First-principles data

With HSE06 ΔSCF on r²SCAN geometries, we obtain for a Ga atom (with a share of the trapped electrons; neighbours O at 1.89, 1.91 and 1.94 Å; nearest metal Zn at 2.56 Å; 1.51 Å from the defect) at an O vacancy with one H 2.1 Å away (charge -1; as H on metal; the missing O was bonded to 1 Ga and 2 Zn; the metals nearest to the vacant site are Ga at 1.5 Å, Zn at 1.6 Å, Zn at 1.9 Å, Ga at 3.3 Å and Zn at 3.4 Å) in amorphous In-Ga-Zn oxide (In:Ga:Zn = 1:1:4) (remark: not checked against measurements; a learned potential made the glass; it may ionize in a larger cell; metals trap two of the electrons, and in HSE06 such forms are almost never as stable as charge +1; without the cell's charged background, about 0.2 eV higher per unit of positive charge) a core-level Ga 2p binding-energy shift (relative to its element's mean in the defect-free film) of -0.31 eV.
With r²SCAN ΔSCF, we obtain for a Ga atom (neighbours O at 1.86, 1.86 and 1.87 Å; H at 1.56 Å; nearest metal Ga at 2.96 Å; 1.56 Å from the defect) at an O vacancy holding one H (charge +1; as H on metal; the missing O was bonded to 3 Ga; nearest metals Ga at 1.9 Å, Ga at 2.2 Å, Ga at 2.2 Å, Ga at 3.2 Å and Ga at 3.4 Å) in Ga₂O₃ in the amorphous phase (remark: not checked against measurements; a learned potential made the glass; without the cell's charged background, about 0.2 eV higher per unit of positive charge) a core-level Ga 2p binding-energy shift (relative to its element's mean in the defect-free film) of 0.10 eV.